Computed values

Ga2Au3Pd3Sr2 (space group C2/m, no. 12); r2SCAN (remark: doubtful: the cell and its end members may not have kept one structure); formation energy referenced to the P4/nmm phases of SrAu3Ga and SrPd3Ga: -19.53 meV atom⁻¹
Ga2Au5PdSr2 (space group P4mm, no. 99); MACE-MPA-0 (machine-learned potential) (remark: doubtful: the cell and its end members may not have kept one structure); formation energy referenced to the P4/nmm phases of SrAu3Ga and SrPd3Ga: -2.727 meV atom⁻¹